Relaxed structures from a DFT study of these cases:
- a Si dangling bond (backed by two Si and one O) with Sb in place of the Si near the interface of HfO2/SiO2 on Si(001)
- a Si dangling bond (backed by two Si and one O) near the interface of HfO2/SiO2 on Si(001)

They can include metastable forms and reference structures, such as a clean host or a free molecule. Learned potentials proposed many of the starting structures, and made any amorphous part.

A periodic cell (H3Hf33O130SbSi121, charge -2), relaxed in r2SCAN:
288
Lattice="10.8885 0 0 0 10.8885 0 1.0762 -0.3654 37.9438" pbc="T T T"
Sb 4.355 9.626 0.026
O 2.863 2.738 0.109
O 8.314 8.119 0.163
Si 4.037 3.867 0.289
Si 9.468 9.266 0.27
Si 1.599 1.752 0.434
Si 1.998 7.058 0.358
Si 7.217 6.969 0.513
Si 7.514 1.807 0.588
Si 9.183 3.578 0.621
Si 0.241 8.136 1.543
Si 2.818 0.083 1.636
Si 8.495 0.024 1.716
Si 5.676 2.796 1.657
Si 3.029 5.481 1.71
Si 8.318 5.388 1.806
Si 5.657 8.181 1.761
Si 0.109 2.778 1.862
Si 4.269 1.404 2.991
Si 9.783 6.805 3.012
Si 1.533 9.526 2.989
Si 1.566 4.178 3.076
Si 4.329 6.818 3.133
Si 7.045 9.581 3.057
Si 9.792 1.302 3.201
Si 6.923 4.12 3.167
Si 5.633 0.041 4.377
Si 8.349 2.715 4.426
Si 2.927 2.762 4.382
Si 0.216 5.503 4.443
Si 2.909 8.203 4.383
Si 8.41 8.174 4.377
Si 5.643 5.492 4.53
Si 0.275 10.842 4.482
Si 1.612 1.383 5.788
Si 6.987 1.376 5.778
Si 4.255 4.1 5.805
Si 9.731 4.098 5.77
Si 1.571 6.859 5.784
Si 7.06 6.85 5.81
Si 9.748 9.509 5.795
Si 4.286 9.555 5.759
Si 2.955 0.03 7.149
Si 8.366 0.01 7.096
Si 0.214 2.737 7.116
Si 5.643 2.74 7.124
Si 2.912 5.487 7.125
Si 5.661 8.204 7.126
Si 8.394 5.459 7.15
Si 0.211 8.169 7.157
Si 4.318 1.392 8.514
Si 9.716 1.374 8.464
Si 1.562 4.127 8.479
Si 7.002 4.093 8.488
Si 4.293 6.825 8.486
Si 9.745 6.817 8.528
Si 1.576 9.539 8.494
Si 7.031 9.559 8.49
Si 5.697 0.034 9.849
Si 11.057 -0.008 9.807
Si 8.349 2.718 9.831
Si 2.954 2.796 9.811
Si 5.648 5.458 9.84
Si 2.955 8.192 9.842
Si 11.098 5.452 9.866
Si 8.368 8.188 9.854
Si 1.564 1.391 11.053
Si 9.684 4.093 11.18
Si 1.587 6.831 11.201
Si 6.992 6.825 11.203
Si 4.36 9.543 11.186
Si 9.705 9.549 11.246
Si 7.031 1.369 11.27
Si 4.317 4.114 11.252
Si 2.968 0.096 12.371
Si 11.062 2.663 12.403
Si 8.341 5.471 12.543
Si 5.677 2.74 12.628
Si 2.967 5.523 12.581
Si 5.682 8.187 12.606
Si 11.108 8.186 12.553
Si 8.333 -0.03 12.672
Si 1.527 4.048 13.688
Si 1.67 9.619 13.723
Si 4.274 1.325 13.904
Si 9.788 1.335 13.905
Si 9.73 6.824 13.908
Si 7.015 4.132 14.001
Si 4.253 6.93 14.028
Si 7.005 9.486 14.131
Si 2.62 2.525 15.038
Si 10.932 5.188 15.042
Si 0.56 0.195 15.139
Si 8.729 2.981 15.157
Si 3.28 8.786 15.192
Si 5.091 10.408 15.202
Si 5.853 5.774 15.283
Si 8.239 7.851 15.434
O 1.568 1.4 15.605
O 9.842 4.093 15.675
O 7.058 6.772 15.764
H 0.831 5.814 16.131
O 3.054 3.332 16.392
O 8.17 2.207 16.495
H 5.366 -0.048 16.605
O 11.199 10.264 16.553
O 5.124 5.404 16.705
O 2.492 8.664 16.674
O 8.908 8.104 16.936
Si 1.286 9.375 17.513
Si 2.588 3.388 17.934
O 6.465 3.543 17.915
Si 7.858 2.72 17.991
O 10.032 5.925 17.989
O 1.064 3.983 18.074
Si 5.308 4.654 18.108
Si 9.787 7.519 18.172
O 11.224 8.262 18.216
O 9.217 3.48 18.498
O 2.677 1.91 18.567
O 3.818 4.222 18.623
Si 10.496 4.502 18.631
O 1.961 10.269 18.691
O 7.467 1.497 18.954
O 5.933 5.579 19.29
Si 2.069 0.77 19.517
O 9.009 7.752 19.616
O 0.567 1.289 19.892
O 6.667 10.075 19.974
Si 7.537 0.548 20.243
O 10.714 4.746 20.21
O 9.132 0.253 20.438
Si 6.376 5.189 20.799
O 2.93 0.599 20.873
Si 10.39 1.038 21.053
O 7.821 4.533 21.079
Si 9.194 7.993 21.211
Hf 5.993 8.802 21.3
O 5.275 4.158 21.438
O 6.372 6.659 21.509
O 7.082 1.215 21.636
O 10.36 8.953 21.592
O 3.247 5.761 21.674
Hf 9.713 4.47 21.818
O 10.026 2.422 21.896
O 4.138 8.235 21.868
O 7.852 8.569 22.04
O 9.315 6.582 22.069
O 2.839 3.152 22.172
Si 3.883 4.368 22.2
O 1.542 7.698 22.155
O 11.036 0.284 22.337
Si 3.009 7.192 22.372
O 5.412 10.266 22.567
Hf 3.144 1.046 22.793
O 11.28 4.816 23.145
Hf 0.687 9.241 23.125
Hf 7.573 6.641 23.326
O 2.579 9.962 23.278
Hf 6.589 0.852 23.527
O 4.917 1.962 23.559
O 1.575 1.82 23.736
O 6.457 5.016 23.824
O 3.838 4.598 23.86
O 8.847 4.875 23.95
Hf 10.425 1.547 23.957
O 8.403 1.995 24.001
O 3.341 7.216 24.045
O 5.874 7.623 24.036
Hf 4.431 9.21 24.127
Hf 1.837 3.83 24.178
Hf 10.419 6.04 24.731
O 11.451 7.838 24.661
O 10.63 10.61 24.738
O 8.718 7.463 24.782
O 6.203 10.155 24.897
O 3.704 0.346 25.043
Hf 7.485 3.612 25.013
Hf 5.031 5.938 24.989
O 10.983 3.08 25.261
O 6.57 1.685 25.538
O 1.369 5.492 25.463
Hf 4.516 2.21 25.686
O 2.691 3.028 25.916
O 5.575 4.028 25.946
Hf 2.143 7.328 26.015
O 3.705 8.776 26.03
O 6.686 6.292 26.325
O 3.746 6.035 26.511
O 8.584 9.789 26.521
O 9.782 6.01 26.607
Hf 6.777 -0.229 26.761
Hf 8.285 7.61 26.78
Hf 10.504 10.428 26.793
O 1.444 0.786 26.86
O 7.985 3.772 26.904
O 1.268 9.131 26.87
Hf 3.019 10.488 26.899
O 9.914 1.464 27.039
Hf 0.927 2.724 27.16
O 4.703 0.909 27.345
O 6.501 8.818 27.567
Hf 6.497 4.931 27.891
O 9.963 7.966 28.013
O 1.928 6.914 28.072
O 7.259 1.148 28.193
O 10.375 3.928 28.204
O 2.22 3.807 28.327
Hf 8.862 2.508 28.377
O 4.88 3.72 28.49
Hf 3.375 5.48 28.5
O 8.013 6.187 28.548
Hf 9.945 5.87 28.744
O 5.213 6.414 28.849
O 2.757 9.732 28.871
O 10.607 10.347 28.879
Hf 0.824 8.526 28.978
Hf 5.578 1.898 29.183
O 0.91 1.881 29.356
O 7.285 3.486 29.4
Hf 5.755 8.346 29.393
O 5.397 10.501 29.657
O 3.711 1.52 29.885
O 11.05 6.952 30.11
Hf 2.344 2.985 30.202
O 9.263 1.892 30.273
O 2.883 5.132 30.384
O 7.366 8.217 30.38
Hf 3.593 10.376 30.523
Hf 10.886 0.503 30.589
O 9.525 4.671 30.746
O 4.394 8.49 30.897
O 0.907 9.373 30.89
O 5.838 2.515 31.232
Hf 7.911 3.256 31.393
O 1.933 0.866 31.606
O 1.042 3.695 31.66
Si 7.699 8.415 31.948
Si 10.563 4.51 31.966
O 3.494 3.394 32.065
O 7.063 4.94 32.082
Hf 11.153 7.88 32.148
O 9.161 7.853 32.201
O 9.868 0.109 32.281
O 2.381 7.224 32.261
O 7.453 9.963 32.322
Si 4.822 2.609 32.512
Hf 2.501 5.194 32.465
O 7.794 1.718 32.625
O 11.223 5.825 32.619
O 3.193 9.846 32.708
O 6.493 7.6 32.769
Si 8.396 0.261 32.932
O 4.247 1.123 32.87
O 4.715 5.954 32.943
Si 2.732 0.486 32.998
Hf 4.038 7.961 32.974
O 9.75 3.602 33.075
Si 6.365 5.946 33.104
O 5.429 3.321 33.846
O 11.173 8.732 33.932
O 1.913 0.791 34.318
O 2.423 5.197 34.419
O 7.171 5.842 34.517
O 8.251 0.082 34.553
Si 9.971 3.448 34.742
O 3.398 7.601 34.817
O 11.497 2.889 35.071
O 9.239 7.474 35.234
O 3.475 2.548 35.315
O 8.773 2.519 35.257
O 9.621 4.925 35.284
Si 5.101 2.809 35.383
Si 10.737 8.146 35.369
O 6.185 1.577 35.516
Si 1.946 1.964 35.457
Si 8.468 6.07 35.491
Si 2.421 6.44 35.459
Si 7.798 1.252 35.577
O 11.8 6.977 35.705
O 5.434 3.819 36.615
O 10.804 9.225 36.605
O 1.863 1.274 36.915
O 2.813 5.847 36.916
O 7.851 6.003 36.987
O 8.14 0.794 37.073
H 10.727 3.631 37.225
O 3.995 7.912 37.778

A periodic cell (H3Hf33O130SbSi121, charge -1, net moment 1 μB), relaxed in r2SCAN:
288
Lattice="10.8885 0 0 0 10.8885 0 1.0762 -0.3654 37.9438" pbc="T T T"
Sb 4.354 9.618 0.009
O 2.868 2.734 0.109
O 8.321 8.116 0.163
Si 4.043 3.863 0.284
Si 9.474 9.264 0.263
Si 1.603 1.749 0.428
Si 2 7.051 0.352
Si 7.223 6.965 0.505
Si 7.522 1.804 0.577
Si 9.191 3.578 0.608
Si 0.246 8.133 1.538
Si 2.827 0.078 1.628
Si 8.501 0.022 1.71
Si 5.683 2.792 1.652
Si 3.035 5.477 1.704
Si 8.325 5.384 1.8
Si 5.661 8.181 1.751
Si 0.113 2.778 1.855
Si 4.276 1.399 2.985
Si 9.789 6.802 3.006
Si 1.542 9.522 2.982
Si 7.05 9.579 3.049
Si 1.572 4.175 3.07
Si 4.336 6.816 3.124
Si 9.798 1.3 3.193
Si 6.932 4.114 3.16
Si 5.638 0.037 4.375
Si 8.356 2.713 4.428
Si 2.934 2.759 4.377
Si 0.223 5.5 4.44
Si 2.917 8.2 4.381
Si 8.414 8.173 4.372
Si 5.651 5.487 4.524
Si 0.279 10.84 4.478
Si 1.617 1.38 5.784
Si 6.992 1.372 5.776
Si 4.262 4.098 5.8
Si 9.739 4.096 5.769
Si 7.065 6.847 5.805
Si 1.578 6.856 5.781
Si 9.753 9.508 5.79
Si 4.293 9.552 5.757
Si 2.961 0.028 7.149
Si 8.373 0.007 7.098
Si 0.222 2.735 7.118
Si 5.648 2.739 7.124
Si 2.919 5.484 7.125
Si 5.668 8.201 7.127
Si 8.401 5.457 7.151
Si 0.217 8.168 7.156
Si 4.324 1.39 8.514
Si 9.723 1.371 8.466
Si 1.569 4.124 8.479
Si 7.007 4.091 8.488
Si 4.3 6.822 8.486
Si 9.751 6.816 8.527
Si 1.581 9.538 8.493
Si 7.037 9.556 8.491
Si 11.064 -0.011 9.811
Si 8.355 2.717 9.835
Si 2.961 2.794 9.816
Si 5.655 5.456 9.844
Si 2.96 8.19 9.844
Si 5.703 0.033 9.851
Si 11.105 5.451 9.868
Si 8.375 8.186 9.859
Si 1.57 1.39 11.057
Si 9.691 4.092 11.182
Si 1.592 6.829 11.204
Si 6.998 6.824 11.207
Si 4.365 9.543 11.187
Si 7.036 1.368 11.272
Si 4.323 4.113 11.256
Si 9.712 9.546 11.251
Si 2.974 0.095 12.379
Si 11.068 2.663 12.41
Si 5.683 2.738 12.636
Si 2.972 5.521 12.587
Si 8.347 5.47 12.552
Si 5.688 8.187 12.612
Si 11.115 8.183 12.56
Si 8.338 -0.031 12.678
Si 1.533 4.048 13.695
Si 1.676 9.618 13.729
Si 4.283 1.323 13.912
Si 9.793 1.335 13.911
Si 9.737 6.824 13.917
Si 7.021 4.13 14.008
Si 4.259 6.928 14.032
Si 7.009 9.488 14.138
Si 2.627 2.523 15.046
Si 0.566 0.195 15.145
Si 10.939 5.188 15.053
Si 8.735 2.98 15.166
Si 3.285 8.783 15.2
Si 5.097 10.408 15.216
Si 5.858 5.773 15.29
Si 8.243 7.852 15.442
O 1.575 1.398 15.612
O 9.849 4.093 15.682
O 7.063 6.771 15.768
H 0.838 5.814 16.141
O 3.061 3.336 16.395
O 8.176 2.206 16.504
H 5.371 -0.049 16.619
O 11.201 10.26 16.555
O 5.126 5.404 16.708
O 2.495 8.659 16.678
O 8.909 8.108 16.943
Si 1.288 9.37 17.515
Si 2.593 3.392 17.937
O 6.473 3.547 17.92
Si 7.864 2.723 17.998
O 10.031 5.926 17.993
O 1.069 3.986 18.075
Si 5.312 4.656 18.112
Si 9.789 7.52 18.177
O 11.227 8.26 18.221
O 9.224 3.48 18.506
O 2.679 1.912 18.566
O 3.824 4.222 18.629
Si 10.502 4.505 18.631
O 1.964 10.267 18.69
O 7.473 1.501 18.962
O 5.939 5.585 19.291
Si 2.067 0.77 19.509
O 9.012 7.756 19.623
O 0.565 1.289 19.886
O 6.668 10.083 19.986
O 10.725 4.751 20.211
Si 7.536 0.557 20.253
O 9.128 0.259 20.462
Si 6.382 5.194 20.799
O 2.928 0.596 20.867
Si 10.396 1.042 21.055
O 7.828 4.541 21.084
Si 9.198 7.998 21.216
Hf 6 8.804 21.304
O 5.282 4.161 21.438
O 6.376 6.664 21.511
O 7.07 1.227 21.642
O 10.361 8.962 21.602
O 3.252 5.767 21.665
Hf 9.721 4.475 21.814
O 10.035 2.425 21.903
O 4.148 8.241 21.889
O 7.855 8.572 22.048
O 9.323 6.587 22.074
O 2.845 3.154 22.168
Si 3.887 4.374 22.191
O 1.549 7.705 22.155
O 11.059 0.292 22.336
Si 3.013 7.193 22.373
O 5.4 10.279 22.574
Hf 3.142 1.043 22.776
O 11.29 4.82 23.146
Hf 0.694 9.243 23.128
Hf 7.582 6.638 23.325
O 2.588 9.965 23.288
Hf 6.577 0.858 23.528
O 4.897 1.959 23.579
O 1.592 1.822 23.738
O 3.839 4.607 23.85
O 6.469 5.012 23.821
Hf 10.436 1.549 23.955
O 8.409 1.987 24.006
O 8.858 4.872 23.951
O 3.345 7.214 24.048
O 5.88 7.619 24.043
Hf 4.441 9.201 24.124
Hf 1.845 3.836 24.174
Hf 10.427 6.039 24.731
O 11.46 7.836 24.663
O 10.634 10.611 24.734
O 8.725 7.456 24.785
O 6.222 10.154 24.89
Hf 7.503 3.612 25.013
Hf 5.04 5.929 24.986
O 3.718 0.338 25.064
O 10.998 3.077 25.26
O 6.578 1.678 25.541
O 1.377 5.487 25.466
Hf 4.539 2.2 25.718
O 2.716 3.017 25.9
O 5.586 4.015 25.931
Hf 2.156 7.322 26.011
O 3.716 8.776 26.03
O 6.697 6.277 26.327
O 3.757 6.026 26.507
O 8.603 9.773 26.522
O 9.787 6 26.607
Hf 6.819 -0.239 26.755
Hf 8.297 7.589 26.783
Hf 10.523 10.425 26.791
O 1.457 0.779 26.85
O 7.994 3.761 26.906
O 1.281 9.124 26.87
Hf 3.022 10.476 26.909
O 9.924 1.456 27.037
Hf 0.938 2.717 27.159
O 4.692 0.895 27.353
O 6.491 8.827 27.56
Hf 6.509 4.918 27.895
O 9.972 7.949 28.019
O 1.946 6.909 28.07
O 7.264 1.138 28.189
O 10.388 3.918 28.201
O 2.239 3.793 28.317
Hf 8.875 2.499 28.383
O 4.904 3.674 28.458
Hf 3.379 5.474 28.495
O 8.022 6.177 28.549
Hf 9.954 5.858 28.753
O 5.222 6.395 28.847
O 2.773 9.725 28.872
O 10.619 10.337 28.873
Hf 0.833 8.514 28.98
Hf 5.595 1.881 29.209
O 0.922 1.87 29.347
O 7.299 3.475 29.405
Hf 5.759 8.336 29.394
O 5.408 10.496 29.668
O 3.722 1.512 29.893
O 11.069 6.937 30.108
Hf 2.352 2.975 30.202
O 9.277 1.882 30.272
O 2.9 5.114 30.377
O 7.373 8.208 30.372
Hf 3.604 10.369 30.531
Hf 10.898 0.492 30.589
O 9.537 4.667 30.739
O 4.401 8.479 30.893
O 0.916 9.363 30.886
O 5.847 2.506 31.238
Hf 7.926 3.249 31.402
O 1.939 0.857 31.606
O 1.05 3.689 31.654
Si 7.707 8.403 31.942
Si 10.572 4.505 31.962
O 3.5 3.382 32.065
O 7.07 4.931 32.079
O 9.17 7.84 32.19
Hf 11.163 7.871 32.15
O 9.877 0.096 32.276
O 2.392 7.214 32.257
O 7.463 9.951 32.316
Si 4.827 2.599 32.515
Hf 2.512 5.186 32.465
O 7.804 1.705 32.621
O 11.232 5.818 32.619
O 3.199 9.836 32.705
O 6.499 7.59 32.76
Si 8.405 0.248 32.929
O 4.253 1.111 32.869
O 4.721 5.944 32.94
Si 2.737 0.476 32.999
Hf 4.047 7.951 32.976
O 9.752 3.595 33.063
Si 6.371 5.937 33.1
O 5.437 3.313 33.845
O 11.18 8.727 33.929
O 1.917 0.781 34.317
O 2.428 5.188 34.416
O 8.258 0.071 34.549
O 7.176 5.836 34.513
Si 9.975 3.441 34.733
O 3.405 7.591 34.816
O 11.501 2.883 35.061
O 8.776 2.512 35.247
O 9.245 7.469 35.23
O 3.481 2.54 35.312
O 9.627 4.918 35.274
Si 5.108 2.8 35.382
Si 10.742 8.14 35.366
O 6.191 1.568 35.514
Si 1.951 1.959 35.452
Si 8.475 6.063 35.484
Si 2.425 6.43 35.457
Si 7.804 1.243 35.569
O 11.806 6.971 35.703
O 5.442 3.812 36.612
O 10.81 9.221 36.6
O 1.865 1.272 36.912
O 2.816 5.835 36.913
O 7.86 5.996 36.981
O 8.149 0.788 37.066
H 10.737 3.632 37.214
O 3.995 7.905 37.771

A periodic cell (H3Hf33O130SbSi121, charge +1, net moment 1 μB), relaxed in r2SCAN:
288
Lattice="10.8885 0 0 0 10.8885 0 1.0762 -0.3654 37.9438" pbc="T T T"
O 2.867 2.744 0.15
O 8.323 8.126 0.203
Si 9.479 9.268 0.232
Si 4.046 3.87 0.255
Si 1.997 7.043 0.318
Si 1.599 1.752 0.403
Si 7.527 1.807 0.536
Si 7.223 6.965 0.478
Si 9.203 3.589 0.573
Si 0.249 8.133 1.527
Si 2.843 0.081 1.605
Si 5.691 2.795 1.637
Si 8.504 0.03 1.694
Si 3.037 5.48 1.694
Si 5.659 8.194 1.725
Si 0.11 2.783 1.844
Si 8.334 5.383 1.785
Si 4.284 1.402 2.96
Si 1.576 4.176 3.046
Si 9.794 6.804 2.984
Si 1.553 9.524 2.955
Si 7.053 9.583 3.02
Si 6.942 4.114 3.141
Si 4.34 6.823 3.096
Si 9.797 1.306 3.176
Si 5.644 0.04 4.366
Si 8.363 2.716 4.434
Si 2.941 2.759 4.37
Si 0.226 5.5 4.432
Si 2.924 8.204 4.376
Si 8.415 8.178 4.362
Si 5.655 5.487 4.51
Si 0.283 10.842 4.464
Si 4.301 9.556 5.746
Si 1.619 1.381 5.768
Si 6.994 1.37 5.768
Si 4.268 4.101 5.786
Si 9.748 4.1 5.764
Si 7.067 6.847 5.789
Si 1.582 6.855 5.768
Si 9.757 9.51 5.774
Si 8.379 0.005 7.106
Si 0.228 2.734 7.126
Si 5.65 2.742 7.13
Si 2.924 5.484 7.131
Si 5.673 8.201 7.132
Si 2.965 0.029 7.151
Si 8.403 5.459 7.156
Si 0.219 8.17 7.157
Si 4.326 1.39 8.513
Si 9.729 1.369 8.469
Si 1.575 4.123 8.483
Si 7.012 4.092 8.49
Si 4.307 6.821 8.486
Si 9.755 6.818 8.527
Si 1.584 9.539 8.49
Si 7.042 9.555 8.494
Si 11.068 -0.013 9.831
Si 2.966 2.792 9.838
Si 5.706 0.034 9.866
Si 8.358 2.714 9.854
Si 5.66 5.454 9.864
Si 11.109 5.451 9.882
Si 2.962 8.19 9.859
Si 8.378 8.184 9.879
Si 1.575 1.386 11.072
Si 9.695 4.093 11.193
Si 1.595 6.828 11.214
Si 7 6.823 11.224
Si 4.367 9.543 11.196
Si 7.036 1.365 11.286
Si 4.328 4.112 11.273
Si 9.716 9.543 11.266
Si 2.978 0.093 12.413
Si 11.071 2.662 12.441
Si 2.973 5.522 12.61
Si 8.35 5.465 12.588
Si 5.691 8.19 12.641
Si 11.118 8.177 12.586
Si 8.337 -0.035 12.702
Si 5.687 2.735 12.667
Si 1.537 4.05 13.714
Si 1.679 9.609 13.749
Si 4.289 1.318 13.942
Si 9.795 1.328 13.928
Si 9.743 6.82 13.941
Si 7.021 4.124 14.038
Si 4.258 6.928 14.05
Si 7.01 9.489 14.164
Si 2.628 2.527 15.08
Si 10.95 5.188 15.091
Si 0.565 0.184 15.177
Si 8.737 2.965 15.206
Si 3.283 8.779 15.239
Si 5.851 5.771 15.327
Si 5.104 10.41 15.258
Si 8.251 7.851 15.477
O 1.572 1.395 15.606
O 9.855 4.083 15.676
O 7.066 6.77 15.76
H 0.856 5.814 16.168
O 3.051 3.347 16.41
O 8.186 2.18 16.523
O 11.204 10.242 16.566
H 5.386 -0.044 16.656
O 5.1 5.427 16.726
O 2.489 8.65 16.693
O 8.917 8.107 16.955
Si 1.286 9.361 17.554
O 6.474 3.565 17.851
Si 7.852 2.726 18.018
Si 2.585 3.391 17.967
O 10.028 5.918 17.976
O 1.061 3.987 18.075
Si 5.312 4.656 18.129
Si 9.786 7.505 18.207
O 11.226 8.245 18.231
O 9.218 3.482 18.497
O 2.675 1.901 18.557
O 3.825 4.217 18.638
Si 10.495 4.505 18.654
O 1.97 10.269 18.697
O 7.42 1.524 18.979
O 5.955 5.574 19.291
Si 2.071 0.772 19.532
O 8.998 7.742 19.627
O 0.568 1.291 19.887
O 6.661 10.081 19.98
O 10.72 4.764 20.218
Si 7.526 0.555 20.259
O 9.127 0.277 20.414
Si 6.388 5.197 20.813
O 2.939 0.595 20.873
Si 10.385 1.046 21.05
O 7.831 4.536 21.075
Si 9.194 8.002 21.225
Hf 5.994 8.815 21.319
O 5.282 4.164 21.434
O 6.384 6.673 21.505
O 10.37 8.964 21.567
O 7.082 1.214 21.654
O 3.251 5.765 21.657
Hf 9.715 4.476 21.834
O 10.027 2.431 21.89
O 4.142 8.239 21.87
O 9.318 6.592 22.076
O 1.545 7.704 22.144
O 7.857 8.586 22.052
O 2.85 3.15 22.165
Si 3.886 4.374 22.191
O 11.031 0.288 22.33
Si 3.01 7.193 22.364
O 5.382 10.292 22.578
Hf 3.15 1.044 22.792
O 11.291 4.824 23.142
Hf 0.688 9.241 23.117
Hf 7.579 6.651 23.334
O 2.578 9.964 23.282
Hf 6.576 0.857 23.543
O 4.902 1.97 23.586
O 1.585 1.82 23.728
O 3.836 4.611 23.847
O 6.468 5.02 23.815
O 8.858 4.873 23.943
Hf 10.43 1.546 23.954
O 8.405 1.993 24.004
O 3.343 7.218 24.039
O 5.875 7.629 24.032
Hf 4.43 9.204 24.126
Hf 1.843 3.836 24.17
Hf 10.427 6.04 24.732
O 11.458 7.835 24.653
O 10.631 10.609 24.729
O 8.728 7.461 24.786
O 6.215 10.153 24.892
Hf 7.5 3.616 25.009
Hf 5.036 5.934 24.979
O 3.711 0.344 25.052
O 10.994 3.081 25.253
O 6.579 1.678 25.548
O 1.376 5.487 25.464
Hf 4.539 2.208 25.723
O 2.712 3.017 25.894
O 5.584 4.02 25.925
Hf 2.151 7.324 26.003
O 3.711 8.779 26.027
O 6.695 6.278 26.319
O 3.755 6.031 26.502
O 8.598 9.774 26.519
O 9.784 5.997 26.606
Hf 6.815 -0.243 26.757
O 1.45 0.781 26.847
Hf 8.292 7.591 26.781
Hf 10.516 10.427 26.782
O 7.99 3.761 26.904
O 1.274 9.124 26.863
Hf 3.014 10.48 26.9
O 9.918 1.459 27.028
Hf 0.93 2.72 27.148
O 4.684 0.893 27.351
O 6.493 8.817 27.557
Hf 6.502 4.919 27.886
O 9.967 7.945 28.017
O 1.934 6.904 28.064
O 7.26 1.133 28.191
O 10.383 3.915 28.202
O 2.234 3.791 28.314
Hf 8.869 2.497 28.372
O 4.897 3.665 28.445
Hf 3.37 5.474 28.482
O 8.016 6.173 28.546
Hf 9.948 5.857 28.743
O 5.215 6.389 28.843
O 2.766 9.719 28.86
O 10.613 10.336 28.869
Hf 0.828 8.515 28.967
Hf 5.589 1.878 29.196
O 0.917 1.867 29.349
O 7.29 3.471 29.4
Hf 5.759 8.327 29.385
O 5.397 10.48 29.655
O 3.721 1.504 29.898
O 11.06 6.94 30.111
Hf 2.351 2.969 30.192
O 9.267 1.879 30.271
O 2.897 5.116 30.372
O 7.373 8.204 30.369
Hf 3.594 10.359 30.515
Hf 10.891 0.491 30.578
O 9.528 4.661 30.742
O 4.397 8.468 30.89
O 0.921 9.363 30.878
O 5.849 2.494 31.235
Hf 7.92 3.242 31.385
O 1.938 0.855 31.608
O 1.051 3.689 31.649
Si 7.703 8.408 31.936
Si 10.572 4.503 31.955
O 3.499 3.382 32.061
O 7.072 4.925 32.079
Hf 11.156 7.866 32.12
O 9.165 7.849 32.206
O 9.876 0.091 32.275
O 2.387 7.213 32.256
O 7.452 9.956 32.311
Hf 2.507 5.185 32.441
Si 4.825 2.597 32.502
O 7.807 1.714 32.64
O 11.227 5.816 32.617
O 3.207 9.836 32.706
O 6.496 7.591 32.759
Si 8.403 0.248 32.914
O 4.251 1.121 32.896
O 4.72 5.941 32.938
Hf 4.049 7.95 32.949
Si 2.74 0.473 32.992
O 9.762 3.591 33.069
Si 6.369 5.938 33.086
O 5.436 3.316 33.837
O 11.2 8.714 33.921
O 1.922 0.778 34.319
O 2.421 5.18 34.408
O 8.259 0.063 34.544
O 7.177 5.837 34.508
Si 9.979 3.439 34.721
O 3.417 7.593 34.819
O 11.502 2.884 35.08
O 9.256 7.466 35.248
O 3.485 2.541 35.342
O 8.791 2.51 35.272
O 9.631 4.91 35.287
Si 10.759 8.131 35.344
Si 1.952 1.961 35.434
Si 5.109 2.8 35.358
Si 2.434 6.43 35.426
Si 7.806 1.243 35.543
O 6.194 1.575 35.526
Si 8.48 6.059 35.459
O 11.822 6.977 35.738
O 5.442 3.812 36.604
O 10.809 9.222 36.59
O 1.863 1.276 36.91
O 2.84 5.829 36.895
O 7.863 5.998 36.971
O 8.138 0.775 37.056
H 10.78 3.666 37.203
O 3.979 7.927 37.809
Sb 5.429 9.253 37.899
